LDA run on zinc blende GaN co-doped with 4.17% Ca and 4.17% Zr on the cation sites, 0 GPa, Ga44Ca2Zr2N48 quasirandom supercell, single configuration (remark: not checked against measurements) finished: energy relative to the wurtzite phase = 30.8 meV per formula unit
r2SCAN+rVV10 run on Ga,Nb-codoped polar orthorhombic Hf0.5Zr0.5O2 (Pca2₁) with 12.5% Ga and 12.5% Nb on the cation sites, σ = 0, one Hf12Zr12Ga4Nb4O64 SQS supercell, coherent polarization reversal with polar/spacer layer exchange (remark: not checked against measurements) finished: energy of the reversed state relative to the start, with the dopants left in place = 11.8 meV per formula unit, spontaneous polarization (half the charge switched along c) = 42.3 μC/cm²
r2SCAN-D4//ωB97X-D3(BJ) run on dissociative (e,2e) reaction of gas-phase BHI leading to neutral BH and the I⁺ ion (remark: not checked against measurements) finished: thermochemical threshold energy at 0 K = 13.75 eV
r2SCAN + defect scattering theory run on tetragonal CuAl2 (copper dialuminide) (I4/mcm), tin incorporated on the aluminum sublattice (SnAl) (remark: not checked against measurements) finished: residual resistivity in the dilute limit (averaged over directions) = 0.923 μΩ cm per at.%, residual resistivity in the dilute limit (along a) = 0.941 μΩ cm per at.%, residual resistivity in the dilute limit (along c) = 0.885 μΩ cm per at.%
ωB97M-V//ωB97X-D3(BJ) run on gas-phase fragmentation of the CoF⁻ anion to Co⁻ and atomic F (remark: not checked against measurements) finished: dissociation energy at 0 K = 5.28 eV
HSE06 on r2SCAN geometries run on amorphous oxide with a metal composition of In:Ga:Zn = 5:1:6, Ga atom (neighbours O at 1.81, 1.83 and 1.87 Å; nearest metal In at 3.02 Å; 1.81 Å from the defect) with the most spin in its sphere at an O vacancy (charge +1; the missing O was bonded to 2 In, 1 Ga and 1 Zn; nearest metals Ga at 1.8 Å, In at 2.0 Å, Zn at 2.4 Å, In at 2.7 Å and In at 3.6 Å) (remark: a learned potential made the glass; this form is never the stable one in HSE06) finished: net s spin on the atom (in its PAW sphere) = 0.062 electrons, net p spin on the atom (in its PAW sphere) = 0.097 electrons, net d spin on the atom (in its PAW sphere) = 0.013 electrons
PBE0-D3(BJ) run on gas-phase reaction Al(NMe2)3 + H2O → Al(NMe2)2(OH) + HNMe2 (remark: not checked against measurements; the saddle lies below the separated products; the reactants first form a complex; the barrier from the reactants' complex may be much higher) finished: activation enthalpy at 298 K (one step, from separated reactants) = -55.5 kJ/mol, activation entropy at 298 K and 1 bar (one step, from separated reactants) = -143 J/(mol K)
RPBE + a wind-force scattering model run on hexagonal NbSi2 (niobium disilicide) (P6_222), exchange of a host Si atom with a neighboring Si vacancy, jump vector (0.32, 0.16, 0.33) in fractional coordinates, jump length 2.56 Å (remark: the same calculation in r2SCAN missed its lab check; its sign is often wrong in transition metals) finished: electron-wind coefficient K, the wind's effective charge times the resistivity (negative if pushed along the electron flow) (current along the jump) = -88 μΩ cm
r2SCAN+rVV10 run on a 3-atom In cluster on a free monolayer of MoS2, with one top S in 16 missing, lowest form found, unreacted with the surface (remark: this method missed its lab check; a much lower form may have been missed; the flat form isn't level) finished: binding energy per atom against free atoms (positive if bound) = 2.38 eV
ωB97M-V/C-PCM//B3LYP-D4 with no outer waters and a literature proton hydration energy run on loss of H⁺ from [InF(H2O)5]²⁺ to form [InF(OH)(H2O)4]⁺ in aqueous solution (remark: the same calculation in ωB97M-V/SMD missed its lab check) finished: pKa at 25 °C = -4.2
r2SCAN+rVV10 run on amorphous silicon oxycarbide with 9% C and no H (modelled as Si42C10O64), reaction Si-O + HF → Si-F + H-O of one molecule with one Si-O bond, at one 1.61 Å bond picked as typical, with the attacked Si bonded to 4 O, and the leaving O to 2 Si at an angle of 122° to the bond, in the product (remark: the glass is a bond-switching model; the attacked bond doesn't fully break) finished: distance from the attacked Si to the leaving O = 2.05 Å, distance from the attacked Si to the molecule's F = 1.61 Å, distance from the molecule's F to the transferred H = 1.96 Å, distance from the leaving O to the transferred H = 0.97 Å
r2SCAN on r2SCAN+rVV10 geometries run on F-terminated amorphous Al2O3 (7.2 F nm⁻²), surface Al atom (bonded to F and 3 O; 1.6 Å below the adsorbate-free surface's top heavy atom) beside intact adsorbed aniline, adsorbed at an areal density of 0.90/nm² (remark: one small patch, and a learned potential made the glass; the surface is metastable, as it has a lower form; a bond of the surface opens) finished: Bader charge of Al (ground state) = 2.49 e, Bader charge of Al (with the core hole, counting its charge) = 2.95 e
rev-vdW-DF2 run on O-covered C54-TiSi2(111) surface with Si termination (atomic O adlayer), periodic surface cell of 1.36 square nanometres (remark: not checked against measurements; the surface itself rearranges; may be far too high, as forms that rebuild the surface were set aside) finished: mean formation energy per adsorbate (17.6 per nm², against O2(g)) = -3.91 eV
GGA-PBEsol run on bcc Mo(110) / 7.1 C atoms per nm² / bcc W(110) junction, bottom-to-top order, ≤0.3% strain, close-packed directions aligned (remark: the same calculation in r2SCAN missed its lab check; an idealized interface; a lower structure may exist) finished: work of separation (at the weakest cut) = 5.53 J/m²
PBEsol on HSE06 geometries run on sinoite (disilicon dinitride oxide), oxygen on the nitrogen site (ON), charge -2, spin 1/2, about C1 symmetry, nucleus: O with 3 Si at 1.75 to 1.88 Å, part of the defect, 1.78 Å from the atom with the most spin (remark: this charge is never the stable one) finished: isotropic ¹⁷O hyperfine coupling a = -0.14 MHz, axial ¹⁷O hyperfine coupling b (A∥ = a + 2b) = -9.46 MHz, quadrupole coupling eQVzz/h of ¹⁷O = -2.01 MHz, net spin on the atom (in its Voronoi cell) = 0.058 electrons
r²SCAN run on amorphous ternary oxide containing gallium and zinc in a mole ratio of 5 to 1, O atom (neighbours Ga at 1.90 Å (which has 6 O), Ga at 1.93 Å (5 O), Ga at 2.10 Å (6 O), Zn at 2.13 Å (4 O); 2.58 Å from the defect) at interstitial H (charge 0; as H on metal; nearest metals Zn at 1.8 Å, Zn at 2.3 Å, Ga at 2.5 Å, Ga at 2.9 Å and Ga at 3.1 Å) (remark: a learned potential made the glass; this form is never the stable one in HSE06) finished: isotropic ¹⁷O hyperfine coupling = -17.6 MHz, principal ¹⁷O hyperfine value (smallest in size) = -6.0 MHz, principal ¹⁷O hyperfine value (middle in size) = -6.2 MHz, principal ¹⁷O hyperfine value (largest in size) = -40.6 MHz